DFT results

gaseous AlBr, 10 Pa in 100 Pa of N2 by unimolecular rate theory on PBE0-D3(BJ) (remark: the same calculation in ωB97M-V missed its lab check on main-group rates) => upper bound on the total one-step unimolecular decomposition rate constant, as log10(k/s⁻¹), at 100 °C -53.0, upper bound on the total one-step unimolecular decomposition rate constant, as log10(k/s⁻¹), at 200 °C -40.4, upper bound on the total one-step unimolecular decomposition rate constant, as log10(k/s⁻¹), at 300 °C -32.2, upper bound on the total one-step unimolecular decomposition rate constant, as log10(k/s⁻¹), at 400 °C -26.4
gaseous RhF6, 10 Pa in 100 Pa of N2 by unimolecular rate theory on ωB97M(2)//PBE0-D3(BJ) (remark: the same calculation in ωB97M-V missed its lab check on main-group rates; faster routes may be missing) => upper bound on the total one-step unimolecular decomposition rate constant, as log10(k/s⁻¹), at 100 °C -9.1, upper bound on the total one-step unimolecular decomposition rate constant, as log10(k/s⁻¹), at 200 °C -4.0, upper bound on the total one-step unimolecular decomposition rate constant, as log10(k/s⁻¹), at 300 °C -0.9, upper bound on the total one-step unimolecular decomposition rate constant, as log10(k/s⁻¹), at 400 °C 1.1, T(k_tot,upper = 0.01 s⁻¹) for one-step unimolecular decomposition 260 °C
gaseous cymene, 10 Pa in 100 Pa of N2, cymene: p-cymene by unimolecular rate theory on r2SCAN-D4//PBE0-D3(BJ) (remark: the same calculation in ωB97M-V missed its lab check on main-group rates; faster routes may be missing) => upper bound on the total one-step unimolecular decomposition rate constant, as log10(k/s⁻¹), at 100 °C -19.7, upper bound on the total one-step unimolecular decomposition rate constant, as log10(k/s⁻¹), at 200 °C -11.5, upper bound on the total one-step unimolecular decomposition rate constant, as log10(k/s⁻¹), at 300 °C -6.1, upper bound on the total one-step unimolecular decomposition rate constant, as log10(k/s⁻¹), at 400 °C -2.4, T(k_tot,upper = 0.01 s⁻¹) for one-step unimolecular decomposition 410 °C
gaseous PtO, 10 Pa in 100 Pa of N2 by unimolecular rate theory on PBE0-D3(BJ) (remark: the same calculation in ωB97M-V missed its lab check on main-group rates; spin-orbit coupling is treated only roughly; a ground state's spin is unsure) => upper bound on the total one-step unimolecular decomposition rate constant, as log10(k/s⁻¹), at 100 °C -41.2, upper bound on the total one-step unimolecular decomposition rate constant, as log10(k/s⁻¹), at 200 °C -31.1, upper bound on the total one-step unimolecular decomposition rate constant, as log10(k/s⁻¹), at 300 °C -24.5, upper bound on the total one-step unimolecular decomposition rate constant, as log10(k/s⁻¹), at 400 °C -19.9
gaseous RuCl2(CO)3, 10 Pa in 100 Pa of N2 by unimolecular rate theory on ωB97M(2)//PBE0-D3(BJ) (remark: the same calculation in ωB97M-V missed its lab check on main-group rates; faster routes may be missing) => upper bound on the total one-step unimolecular decomposition rate constant, as log10(k/s⁻¹), at 100 °C 6.9, upper bound on the total one-step unimolecular decomposition rate constant, as log10(k/s⁻¹), at 200 °C 6.9, upper bound on the total one-step unimolecular decomposition rate constant, as log10(k/s⁻¹), at 300 °C 6.8, upper bound on the total one-step unimolecular decomposition rate constant, as log10(k/s⁻¹), at 400 °C 6.8
gaseous CH2C(OH)CHCO, 10 Pa in 100 Pa of N2 by unimolecular rate theory on ωB97M-V//PBE0-D3(BJ) (remark: this method missed its lab check on main-group rates; faster routes may be missing; the fastest channel needs a change of spin, so may be far slower; a species has a lower, rearranged form) => upper bound on the total one-step unimolecular decomposition rate constant, as log10(k/s⁻¹), at 100 °C -21.9, upper bound on the total one-step unimolecular decomposition rate constant, as log10(k/s⁻¹), at 200 °C -13.3, upper bound on the total one-step unimolecular decomposition rate constant, as log10(k/s⁻¹), at 300 °C -7.8, upper bound on the total one-step unimolecular decomposition rate constant, as log10(k/s⁻¹), at 400 °C -4.0, T(k_tot,upper = 0.01 s⁻¹) for one-step unimolecular decomposition 475 °C
gaseous MoOF2, 10 Pa in 100 Pa of N2 by unimolecular rate theory on ωB97M-V//PBE0-D3(BJ) (remark: this method missed its lab check on main-group rates) => upper bound on the total one-step unimolecular decomposition rate constant, as log10(k/s⁻¹), at 100 °C -61.2, upper bound on the total one-step unimolecular decomposition rate constant, as log10(k/s⁻¹), at 200 °C -45.5, upper bound on the total one-step unimolecular decomposition rate constant, as log10(k/s⁻¹), at 300 °C -35.3, upper bound on the total one-step unimolecular decomposition rate constant, as log10(k/s⁻¹), at 400 °C -28.2
gaseous NbCl5, 10 Pa in 100 Pa of N2 by unimolecular rate theory on ωB97M-V//PBE0-D3(BJ) (remark: this method missed its lab check on main-group rates) => upper bound on the total one-step unimolecular decomposition rate constant, as log10(k/s⁻¹), at 100 °C -19.7, upper bound on the total one-step unimolecular decomposition rate constant, as log10(k/s⁻¹), at 200 °C -12.0, upper bound on the total one-step unimolecular decomposition rate constant, as log10(k/s⁻¹), at 300 °C -7.1, upper bound on the total one-step unimolecular decomposition rate constant, as log10(k/s⁻¹), at 400 °C -3.9, T(k_tot,upper = 0.01 s⁻¹) for one-step unimolecular decomposition 485 °C
gaseous H2, 10 Pa in 100 Pa of N2 by unimolecular rate theory on ωB97M-V//PBE0-D3(BJ) (remark: this method missed its lab check on main-group rates) => upper bound on the total one-step unimolecular decomposition rate constant, as log10(k/s⁻¹), at 100 °C -52.4, upper bound on the total one-step unimolecular decomposition rate constant, as log10(k/s⁻¹), at 200 °C -39.8, upper bound on the total one-step unimolecular decomposition rate constant, as log10(k/s⁻¹), at 300 °C -31.6, upper bound on the total one-step unimolecular decomposition rate constant, as log10(k/s⁻¹), at 400 °C -25.8
gaseous CH3I, 10 Pa in 100 Pa of N2 by unimolecular rate theory on r2SCAN-D4//PBE0-D3(BJ) (remark: the same calculation in ωB97M-V missed its lab check on main-group rates) => upper bound on the total one-step unimolecular decomposition rate constant, as log10(k/s⁻¹), at 100 °C -18.0, upper bound on the total one-step unimolecular decomposition rate constant, as log10(k/s⁻¹), at 200 °C -11.9, upper bound on the total one-step unimolecular decomposition rate constant, as log10(k/s⁻¹), at 300 °C -7.9, upper bound on the total one-step unimolecular decomposition rate constant, as log10(k/s⁻¹), at 400 °C -5.1, T(k_tot,upper = 0.01 s⁻¹) for one-step unimolecular decomposition 565 °C
gaseous CH3C(O)CHCO, 10 Pa in 100 Pa of N2 by unimolecular rate theory on PBE0-D3(BJ) (remark: the same calculation in ωB97M-V missed its lab check on main-group rates; faster routes may be missing; the fastest channel needs a change of spin, so may be far slower) => upper bound on the total one-step unimolecular decomposition rate constant, as log10(k/s⁻¹), at 100 °C -29.0, upper bound on the total one-step unimolecular decomposition rate constant, as log10(k/s⁻¹), at 200 °C -18.9, upper bound on the total one-step unimolecular decomposition rate constant, as log10(k/s⁻¹), at 300 °C -12.3, upper bound on the total one-step unimolecular decomposition rate constant, as log10(k/s⁻¹), at 400 °C -7.6, T(k_tot,upper = 0.01 s⁻¹) for one-step unimolecular decomposition 590 °C
gaseous Ru(PhEt)(chd), 10 Pa in 100 Pa of N2, PhEt: ethylbenzene, chd: 1,3-cyclohexadiene by unimolecular rate theory on ωB97M-V//PBE0-D3(BJ) (remark: this method missed its lab check on main-group rates; faster routes may be missing; unsure, as CCSD(T) disagrees) => upper bound on the total one-step unimolecular decomposition rate constant, as log10(k/s⁻¹), at 100 °C -22.6, upper bound on the total one-step unimolecular decomposition rate constant, as log10(k/s⁻¹), at 200 °C -13.6, upper bound on the total one-step unimolecular decomposition rate constant, as log10(k/s⁻¹), at 300 °C -7.7, upper bound on the total one-step unimolecular decomposition rate constant, as log10(k/s⁻¹), at 400 °C -3.6, T(k_tot,upper = 0.01 s⁻¹) for one-step unimolecular decomposition 450 °C
gaseous Hdmap, 10 Pa in 100 Pa of N2, Hdmap: 1-dimethylamino-2-propanol by unimolecular rate theory on CCSD(T)//PBE0-D3(BJ) (remark: the same calculation in ωB97M-V missed its lab check on main-group rates; faster routes may be missing) => upper bound on the total one-step unimolecular decomposition rate constant, as log10(k/s⁻¹), at 100 °C -25.5, upper bound on the total one-step unimolecular decomposition rate constant, as log10(k/s⁻¹), at 200 °C -16.0, upper bound on the total one-step unimolecular decomposition rate constant, as log10(k/s⁻¹), at 300 °C -9.6, upper bound on the total one-step unimolecular decomposition rate constant, as log10(k/s⁻¹), at 400 °C -5.0, T(k_tot,upper = 0.01 s⁻¹) for one-step unimolecular decomposition 490 °C
gaseous Si3H8, 10 Pa in 100 Pa of N2 by unimolecular rate theory on CCSD(T)//PBE0-D3(BJ) (remark: the same calculation in ωB97M-V missed its lab check on main-group rates) => upper bound on the total one-step unimolecular decomposition rate constant, as log10(k/s⁻¹), at 100 °C -13.6, upper bound on the total one-step unimolecular decomposition rate constant, as log10(k/s⁻¹), at 200 °C -7.0, upper bound on the total one-step unimolecular decomposition rate constant, as log10(k/s⁻¹), at 300 °C -2.7, upper bound on the total one-step unimolecular decomposition rate constant, as log10(k/s⁻¹), at 400 °C 0.2, T(k_tot,upper = 0.01 s⁻¹) for one-step unimolecular decomposition 320 °C
gaseous TaCl3, 10 Pa in 100 Pa of N2 by unimolecular rate theory on ωB97M-V//PBE0-D3(BJ) (remark: this method missed its lab check on main-group rates; the fastest channel needs a change of spin, so may be far slower; spin-contaminated; a ground state's spin is unsure) => upper bound on the total one-step unimolecular decomposition rate constant, as log10(k/s⁻¹), at 100 °C -51.1, upper bound on the total one-step unimolecular decomposition rate constant, as log10(k/s⁻¹), at 200 °C -37.5, upper bound on the total one-step unimolecular decomposition rate constant, as log10(k/s⁻¹), at 300 °C -28.8, upper bound on the total one-step unimolecular decomposition rate constant, as log10(k/s⁻¹), at 400 °C -22.7
gaseous Pt(CH3)2(CO)2, 10 Pa in 100 Pa of N2 by unimolecular rate theory on CCSD(T)//PBE0-D3(BJ) (remark: the same calculation in ωB97M-V missed its lab check on main-group rates) => upper bound on the total one-step unimolecular decomposition rate constant, as log10(k/s⁻¹), at 100 °C -0.8, upper bound on the total one-step unimolecular decomposition rate constant, as log10(k/s⁻¹), at 200 °C 2.5, upper bound on the total one-step unimolecular decomposition rate constant, as log10(k/s⁻¹), at 300 °C 4.2, upper bound on the total one-step unimolecular decomposition rate constant, as log10(k/s⁻¹), at 400 °C 5.2, T(k_tot,upper = 0.01 s⁻¹) for one-step unimolecular decomposition 75 °C
gaseous iPr-dad, 10 Pa in 100 Pa of N2, iPr-dad: 1,4-diisopropyl-1,4-diazabutadiene by unimolecular rate theory on ωB97M(2)//PBE0-D3(BJ) (remark: the same calculation in ωB97M-V missed its lab check on main-group rates; faster routes may be missing) => upper bound on the total one-step unimolecular decomposition rate constant, as log10(k/s⁻¹), at 100 °C -23.0, upper bound on the total one-step unimolecular decomposition rate constant, as log10(k/s⁻¹), at 200 °C -14.0, upper bound on the total one-step unimolecular decomposition rate constant, as log10(k/s⁻¹), at 300 °C -8.0, upper bound on the total one-step unimolecular decomposition rate constant, as log10(k/s⁻¹), at 400 °C -3.8, T(k_tot,upper = 0.01 s⁻¹) for one-step unimolecular decomposition 455 °C
gaseous AlH(CH3)F, 10 Pa in 100 Pa of N2 by unimolecular rate theory on ωB97M(2)//PBE0-D3(BJ) (remark: the same calculation in ωB97M-V missed its lab check on main-group rates) => upper bound on the total one-step unimolecular decomposition rate constant, as log10(k/s⁻¹), at 100 °C -31.8, upper bound on the total one-step unimolecular decomposition rate constant, as log10(k/s⁻¹), at 200 °C -21.6, upper bound on the total one-step unimolecular decomposition rate constant, as log10(k/s⁻¹), at 300 °C -15.0, upper bound on the total one-step unimolecular decomposition rate constant, as log10(k/s⁻¹), at 400 °C -10.5, T(k_tot,upper = 0.01 s⁻¹) for one-step unimolecular decomposition 750 °C
gaseous Cl2, 10 Pa in 100 Pa of N2 by unimolecular rate theory on PBE0-D3(BJ) (remark: the same calculation in ωB97M-V missed its lab check on main-group rates) => upper bound on the total one-step unimolecular decomposition rate constant, as log10(k/s⁻¹), at 100 °C -26.7, upper bound on the total one-step unimolecular decomposition rate constant, as log10(k/s⁻¹), at 200 °C -19.7, upper bound on the total one-step unimolecular decomposition rate constant, as log10(k/s⁻¹), at 300 °C -15.1, upper bound on the total one-step unimolecular decomposition rate constant, as log10(k/s⁻¹), at 400 °C -11.8
gaseous CH3CH(CH3)CH2CH(CH3)CH3, 10 Pa in 100 Pa of N2 by unimolecular rate theory on ωB97M-V//PBE0-D3(BJ) (remark: this method missed its lab check on main-group rates) => upper bound on the total one-step unimolecular decomposition rate constant, as log10(k/s⁻¹), at 100 °C -29.3, upper bound on the total one-step unimolecular decomposition rate constant, as log10(k/s⁻¹), at 200 °C -18.6, upper bound on the total one-step unimolecular decomposition rate constant, as log10(k/s⁻¹), at 300 °C -11.6, upper bound on the total one-step unimolecular decomposition rate constant, as log10(k/s⁻¹), at 400 °C -6.7, T(k_tot,upper = 0.01 s⁻¹) for one-step unimolecular decomposition 535 °C
gaseous OCHCHCO, 10 Pa in 100 Pa of N2 by unimolecular rate theory on ωB97M-V//PBE0-D3(BJ) (remark: this method missed its lab check on main-group rates; faster routes may be missing; the fastest channel needs a change of spin, so may be far slower; a species has a lower, rearranged form) => upper bound on the total one-step unimolecular decomposition rate constant, as log10(k/s⁻¹), at 100 °C -27.3, upper bound on the total one-step unimolecular decomposition rate constant, as log10(k/s⁻¹), at 200 °C -18.2, upper bound on the total one-step unimolecular decomposition rate constant, as log10(k/s⁻¹), at 300 °C -12.4, upper bound on the total one-step unimolecular decomposition rate constant, as log10(k/s⁻¹), at 400 °C -8.4, T(k_tot,upper = 0.01 s⁻¹) for one-step unimolecular decomposition 680 °C
gaseous WBr5, 10 Pa in 100 Pa of N2 by unimolecular rate theory on ωB97M-V//PBE0-D3(BJ) (remark: this method missed its lab check on main-group rates; spin-orbit coupling is treated only roughly) => upper bound on the total one-step unimolecular decomposition rate constant, as log10(k/s⁻¹), at 100 °C -7.3, upper bound on the total one-step unimolecular decomposition rate constant, as log10(k/s⁻¹), at 200 °C -2.6, upper bound on the total one-step unimolecular decomposition rate constant, as log10(k/s⁻¹), at 300 °C 0.2, upper bound on the total one-step unimolecular decomposition rate constant, as log10(k/s⁻¹), at 400 °C 1.9, T(k_tot,upper = 0.01 s⁻¹) for one-step unimolecular decomposition 215 °C
gaseous H2O2, 10 Pa in 100 Pa of N2 by unimolecular rate theory on ωB97M(2)//PBE0-D3(BJ) (remark: the same calculation in ωB97M-V missed its lab check on main-group rates; faster routes may be missing) => upper bound on the total one-step unimolecular decomposition rate constant, as log10(k/s⁻¹), at 100 °C -18.0, upper bound on the total one-step unimolecular decomposition rate constant, as log10(k/s⁻¹), at 200 °C -12.1, upper bound on the total one-step unimolecular decomposition rate constant, as log10(k/s⁻¹), at 300 °C -8.3, upper bound on the total one-step unimolecular decomposition rate constant, as log10(k/s⁻¹), at 400 °C -5.6, T(k_tot,upper = 0.01 s⁻¹) for one-step unimolecular decomposition 610 °C
gaseous MoBr3, 10 Pa in 100 Pa of N2 by unimolecular rate theory on ωB97M-V//PBE0-D3(BJ) (remark: this method missed its lab check on main-group rates) => upper bound on the total one-step unimolecular decomposition rate constant, as log10(k/s⁻¹), at 100 °C -28.9, upper bound on the total one-step unimolecular decomposition rate constant, as log10(k/s⁻¹), at 200 °C -20.2, upper bound on the total one-step unimolecular decomposition rate constant, as log10(k/s⁻¹), at 300 °C -14.6, upper bound on the total one-step unimolecular decomposition rate constant, as log10(k/s⁻¹), at 400 °C -10.8
gaseous Ni(CH2CHCH2)2, 10 Pa in 100 Pa of N2 by unimolecular rate theory on CCSD(T)//PBE0-D3(BJ) (remark: the same calculation in ωB97M-V missed its lab check on main-group rates; the fastest channel needs a change of spin, so may be far slower; a large T1 diagnostic) => upper bound on the total one-step unimolecular decomposition rate constant, as log10(k/s⁻¹), at 100 °C -28.1, upper bound on the total one-step unimolecular decomposition rate constant, as log10(k/s⁻¹), at 200 °C -18.4, upper bound on the total one-step unimolecular decomposition rate constant, as log10(k/s⁻¹), at 300 °C -12.1, upper bound on the total one-step unimolecular decomposition rate constant, as log10(k/s⁻¹), at 400 °C -7.7, T(k_tot,upper = 0.01 s⁻¹) for one-step unimolecular decomposition 590 °C
gaseous CH2CCH2, 10 Pa in 100 Pa of N2 by unimolecular rate theory on ωB97M-V//PBE0-D3(BJ) (remark: this method missed its lab check on main-group rates; faster routes may be missing) => upper bound on the total one-step unimolecular decomposition rate constant, as log10(k/s⁻¹), at 100 °C -36.7, upper bound on the total one-step unimolecular decomposition rate constant, as log10(k/s⁻¹), at 200 °C -25.5, upper bound on the total one-step unimolecular decomposition rate constant, as log10(k/s⁻¹), at 300 °C -18.3, upper bound on the total one-step unimolecular decomposition rate constant, as log10(k/s⁻¹), at 400 °C -13.3
gaseous Ir(acac)(cod), 10 Pa in 100 Pa of N2, acac: acetylacetonate, cod: 1,5-cyclooctadiene by unimolecular rate theory on ωB97M-V//PBE0-D3(BJ) (remark: this method missed its lab check on main-group rates; faster routes may be missing) => upper bound on the total one-step unimolecular decomposition rate constant, as log10(k/s⁻¹), at 100 °C -22.8, upper bound on the total one-step unimolecular decomposition rate constant, as log10(k/s⁻¹), at 200 °C -13.4, upper bound on the total one-step unimolecular decomposition rate constant, as log10(k/s⁻¹), at 300 °C -7.2, upper bound on the total one-step unimolecular decomposition rate constant, as log10(k/s⁻¹), at 400 °C -2.9, T(k_tot,upper = 0.01 s⁻¹) for one-step unimolecular decomposition 425 °C
gaseous MoF4, 10 Pa in 100 Pa of N2 by unimolecular rate theory on ωB97M-V//PBE0-D3(BJ) (remark: this method missed its lab check on main-group rates) => upper bound on the total one-step unimolecular decomposition rate constant, as log10(k/s⁻¹), at 100 °C -44.2, upper bound on the total one-step unimolecular decomposition rate constant, as log10(k/s⁻¹), at 200 °C -31.4, upper bound on the total one-step unimolecular decomposition rate constant, as log10(k/s⁻¹), at 300 °C -23.2, upper bound on the total one-step unimolecular decomposition rate constant, as log10(k/s⁻¹), at 400 °C -17.6
gaseous CoF2, 10 Pa in 100 Pa of N2 by unimolecular rate theory on ωB97M(2)//PBE0-D3(BJ) (remark: the same calculation in ωB97M-V missed its lab check on main-group rates) => upper bound on the total one-step unimolecular decomposition rate constant, as log10(k/s⁻¹), at 100 °C -60.3, upper bound on the total one-step unimolecular decomposition rate constant, as log10(k/s⁻¹), at 200 °C -45.2, upper bound on the total one-step unimolecular decomposition rate constant, as log10(k/s⁻¹), at 300 °C -35.5, upper bound on the total one-step unimolecular decomposition rate constant, as log10(k/s⁻¹), at 400 °C -28.6
gaseous Al(MeCp)(CH3)2, 10 Pa in 100 Pa of N2 by unimolecular rate theory on r2SCAN-D4//PBE0-D3(BJ) (remark: the same calculation in ωB97M-V missed its lab check on main-group rates) => upper bound on the total one-step unimolecular decomposition rate constant, as log10(k/s⁻¹), at 100 °C -11.1, upper bound on the total one-step unimolecular decomposition rate constant, as log10(k/s⁻¹), at 200 °C -6.0, upper bound on the total one-step unimolecular decomposition rate constant, as log10(k/s⁻¹), at 300 °C -2.6, upper bound on the total one-step unimolecular decomposition rate constant, as log10(k/s⁻¹), at 400 °C -0.3, T(k_tot,upper = 0.01 s⁻¹) for one-step unimolecular decomposition 325 °C
gaseous CH3N(CH3)CH2C(CH3)O, 10 Pa in 100 Pa of N2 by unimolecular rate theory on r2SCAN-D4//PBE0-D3(BJ) (remark: the same calculation in ωB97M-V missed its lab check on main-group rates; faster routes may be missing) => upper bound on the total one-step unimolecular decomposition rate constant, as log10(k/s⁻¹), at 100 °C -16.1, upper bound on the total one-step unimolecular decomposition rate constant, as log10(k/s⁻¹), at 200 °C -8.4, upper bound on the total one-step unimolecular decomposition rate constant, as log10(k/s⁻¹), at 300 °C -3.4, upper bound on the total one-step unimolecular decomposition rate constant, as log10(k/s⁻¹), at 400 °C 0.0, T(k_tot,upper = 0.01 s⁻¹) for one-step unimolecular decomposition 340 °C
gaseous MoOCl2, 10 Pa in 100 Pa of N2 by unimolecular rate theory on PBE0-D3(BJ) (remark: the same calculation in ωB97M-V missed its lab check on main-group rates) => upper bound on the total one-step unimolecular decomposition rate constant, as log10(k/s⁻¹), at 100 °C -45.4, upper bound on the total one-step unimolecular decomposition rate constant, as log10(k/s⁻¹), at 200 °C -33.1, upper bound on the total one-step unimolecular decomposition rate constant, as log10(k/s⁻¹), at 300 °C -25.2, upper bound on the total one-step unimolecular decomposition rate constant, as log10(k/s⁻¹), at 400 °C -19.7